Ti2Sn (space group P63/mmc)
functional: r2SCAN
density of electronic states g(E) within roughly 0.2 eV on either side of the Fermi level: 0.472 states/eV per atom

VRuO4 (space group Cmmm), on the lattice of TaRuO4
functional: PBEsol+SOC
density of electronic states g(E) within roughly 0.2 eV on either side of the Fermi level: 0.899 states/eV per atom
maximum site-projected spin moment: 0.564 μB
largest orbital moment magnitude on any atom: 0.057 μB

CoNiGa₂ (space group P4/mmm)
functional: OFR2
density of electronic states g(E) within roughly 0.2 eV on either side of the Fermi level: 0.372 states/eV per atom
avg. Fermi velocity vF: 5.665 10⁵ m/s
degree of spin polarisation around EF: 3.07 %
maximum site-projected spin moment: 0.847 μB

BaCaPt2N2 (space group P-4m2)
functional: HSE06
density of electronic states g(E) within roughly 0.2 eV on either side of the Fermi level: 0.239 states/eV per atom

TaVMoRu (space group P4mm), +1% biaxial strain in the (100) plane
functional: HSE06
density of electronic states g(E) within roughly 0.2 eV on either side of the Fermi level: 0.252 states/eV per atom
avg. Fermi velocity vF: 4.670 10⁵ m/s
total energy per atom referenced to zero strain: 5.087 meV/atom
direction-averaged in-plane stress σip (positive for tension): 5.409 GPa

Mg2Cd3Te5 (space group R-3m)
functional: AM05
density of electronic states g(E) within roughly 0.2 eV on either side of the Fermi level: 0.351 states/eV per atom

Ba₂Pd₂SiGe₅ (space group Amm2)
functional: HSE06
density of electronic states g(E) within roughly 0.2 eV on either side of the Fermi level: 0.307 states/eV per atom

theta-TaN (space group P-6m2), +1.5% biaxial strain in the (10-10) plane
functional: PBEsol
density of electronic states g(E) within roughly 0.2 eV on either side of the Fermi level: 0.032 states/eV per atom
total energy per atom referenced to zero strain: 11.74 meV/atom
direction-averaged in-plane stress σip (positive for tension): 11.64 GPa

CoMn3B2 (space group Fmm2)
functional: PBEsol
density of electronic states g(E) within roughly 0.2 eV on either side of the Fermi level: 1.113 states/eV per atom
degree of spin polarisation around EF: 49.49 %
Voigt–Reuss–Hill shear modulus: 145.1 GPa
VRH-averaged elastic modulus E: 376.9 GPa
maximum site-projected spin moment: 0.955 μB
νH: 0.299

TiNbCu₂Si₄ (space group P4mm)
functional: LDA
density of electronic states g(E) within roughly 0.2 eV on either side of the Fermi level: 0.226 states/eV per atom

TiPt₆Pd (space group P4/mmm)
functional: r2SCAN
density of electronic states g(E) within roughly 0.2 eV on either side of the Fermi level: 0.863 states/eV per atom

Nb₆CN₂ (space group P3̄1m)
functional: MS-PBEl
density of electronic states g(E) within roughly 0.2 eV on either side of the Fermi level: 0.354 states/eV per atom

Sn3Se2 (space group I4/mmm)
functional: HISS
density of electronic states g(E) within roughly 0.2 eV on either side of the Fermi level: 0.288 states/eV per atom

Rh₂In₃ (space group P3̄m1)
functional: SCAN+rVV10
density of electronic states g(E) within roughly 0.2 eV on either side of the Fermi level: 0.604 states/eV per atom

La₂MnSn (space group R3m)
functional: PBEsol
remark: not the ground state
density of electronic states g(E) within roughly 0.2 eV on either side of the Fermi level: 1.342 states/eV per atom
avg. Fermi velocity vF: 1.922 10⁵ m/s
degree of spin polarisation around EF: -57.40 %
maximum site-projected spin moment: 3.201 μB

Ga₂AlAsBi₂ (space group P3m1)
functional: r2SCAN+SOC
density of electronic states g(E) within roughly 0.2 eV on either side of the Fermi level: 0.058 states/eV per atom

HfScInAl (space group I4/mmm)
functional: PBEsol
density of electronic states g(E) within roughly 0.2 eV on either side of the Fermi level: 0.945 states/eV per atom
Voigt–Reuss–Hill shear modulus: 49.71 GPa
VRH-averaged elastic modulus E: 126.8 GPa
single-crystal elastic constant C11: 152.8 GPa
single-crystal elastic constant C12: 48.13 GPa
single-crystal elastic constant C13: 75.84 GPa

PdGe (space group P4/nmm)
functional: LDA
density of electronic states g(E) within roughly 0.2 eV on either side of the Fermi level: 0.210 states/eV per atom
avg. Fermi velocity vF: 8.380 10⁵ m/s

CaRuAs (space group P6̄m2)
functional: MS2
density of electronic states g(E) within roughly 0.2 eV on either side of the Fermi level: 0.875 states/eV per atom

NbW (space group Cmmm)
functional: LAK
density of electronic states g(E) within roughly 0.2 eV on either side of the Fermi level: 0.772 states/eV per atom
avg. Fermi velocity vF: 6.260 10⁵ m/s
polarization-averaged intraband plasma energy: 7.614 eV
(ρλ)_avg over directions: 6.701 10⁻¹⁶ Ω m²

Au₅Cu (space group P4/mmm)
functional: PBEsol+SOC
density of electronic states g(E) within roughly 0.2 eV on either side of the Fermi level: 0.332 states/eV per atom

RbF2 (space group I4/mmm)
functional: r2SCAN+SOC
density of electronic states g(E) within roughly 0.2 eV on either side of the Fermi level: 1.430 states/eV per atom
avg. Fermi velocity vF: 1.134 10⁵ m/s

Ca₂AuZn₆ (space group P3̄m1)
functional: PBEsol
remark: doubtful
density of electronic states g(E) within roughly 0.2 eV on either side of the Fermi level: 0.445 states/eV per atom

PtAgCu₃ (space group R3m), lattice fixed to that of NiAgCu₃
functional: vdW-DF-C09
density of electronic states g(E) within roughly 0.2 eV on either side of the Fermi level: 0.305 states/eV per atom

TiP-type ZrAs (space group P6₃/mmc), +5.4% shear deformation between [112̄0] and [0001]
functional: WC
density of electronic states g(E) within roughly 0.2 eV on either side of the Fermi level: 0.325 states/eV per atom

Hf₂Mo (space group Cmcm), lattice fixed to that of Ta₂Mo
functional: rev-vdW-DF2
density of electronic states g(E) within roughly 0.2 eV on either side of the Fermi level: 1.116 states/eV per atom

SrCu₂GeSi (space group I4mm), lattice fixed to that of SrAg₂GeSi
functional: MS-PBEl
density of electronic states g(E) within roughly 0.2 eV on either side of the Fermi level: 0.356 states/eV per atom

Cd4Se3Te (space group R-3m)
functional: r2SCAN
density of electronic states g(E) within roughly 0.2 eV on either side of the Fermi level: 0.146 states/eV per atom

Al₅N₂PAs₂ (space group R3m)
functional: HSE03
density of electronic states g(E) within roughly 0.2 eV on either side of the Fermi level: 0.031 states/eV per atom

Nb₅Mo (space group Cmmm)
functional: r2SCAN-L
density of electronic states g(E) within roughly 0.2 eV on either side of the Fermi level: 1.299 states/eV per atom

Mo₂Ru₄AgAl (space group R3̄m)
functional: LDA
density of electronic states g(E) within roughly 0.2 eV on either side of the Fermi level: 0.348 states/eV per atom

2H-NbSe₂, biaxial ε∥ = +4.5%, (0001) plane
functional: LDA
density of electronic states g(E) within roughly 0.2 eV on either side of the Fermi level: 1.031 states/eV per atom
total energy per atom referenced to zero strain: 47.63 meV/atom
direction-averaged in-plane stress σip (positive for tension): 7.741 GPa